Calculated properties

an optimally tuned hybrid with spin-orbit coupling gives Zn2Ga2O5 (R3m, No. 160) a calculated band gap of 3.77 eV.
r²SCAN predicts that Mn2Ni5Ge (P4/mmm, No. 123) has a calculated band gap of 0.00 eV.
HSE06+D3 predicts that AgCuAl2Te4 (I-4, No. 82) (spin polarisation off) has a calculated band gap of 2.33 eV.
DD-RSH-CAM with spin-orbit coupling predicts that K6ZnS4 (P6_3mc, No. 186) has a calculated band gap of 4.25 eV.
r2SCAN+rVV10 predicts that Cu3SbTe4 (I-42m, No. 121) has a calculated band gap of 0.00 eV.
HSE06 predicts that half-Heusler TiPdSn (F-43m) has a calculated band gap of 0.73 eV.
r2SCAN+rVV10 gives LiTmTe2 (P-3m1, No. 164) (remark: 4f levels left out) a calculated band gap of 1.29 eV.
DD-RSH-CAM with spin-orbit coupling predicts that gahnite (ZnAl2O4) has a calculated band gap of 7.92 eV.